Computed values

reaction Ru(C6H6)(tmm)* → Ru(CH2C(CH)CH2)(C6H6)* + H* on Ru(0001) precovered with 7.5 CO per nm², 1.59 nm² cell, tmm: trimethylenemethane
functional: RPBE//rev-vdW-DF2
remark: the reactant is unbound in this method, so this means little
reaction barrier measured from the adsorbed reactant: 0.21 eV

clean Mo(110) surface, band of the symmetric N-C stretch of CH3 bonded to N (one mode per cell) at the reacting site after the step SiMe3(NMe2) → SiMe3* + NMe2*, lateral cell size 1.1 nm²
functional: rev-vdW-DF2
remark: not checked against measurements; the product may have lower forms
IIR per cell (E ⊥ surface): 5.8 km/mol

baddeleyite (zirconium(IV) oxide), Si-Si pair (Si_Zr–Si_Zr), charge 0, C1 symmetry, local vibrational mode: the 2nd highest of 3
functional: DFT (r2SCAN)
remark: its lab check passed, but had no case like this
harmonic isotope shift for ²⁸Si → ³⁰Si at both Si atoms of the defect: -11.0 cm-1

bimolecular gas-phase abstraction step SiCl₃ + SiH₂I₂ → SiCl₃I + SiH₂I
functional: transition-state theory with Eckart tunneling on r²SCAN-D4//ωB97X-D3(BJ)
log10 of the bimolecular rate constant in cm³/(molecule·s) at 100 °C (high-pressure limit): -14.4
log10 of the bimolecular rate constant in cm³/(molecule·s) at 200 °C (high-pressure limit): -14.4
log10 of the bimolecular rate constant in cm³/(molecule·s) at 300 °C (high-pressure limit): -14.4
log10 of the bimolecular rate constant in cm³/(molecule·s) at 400 °C (high-pressure limit): -14.3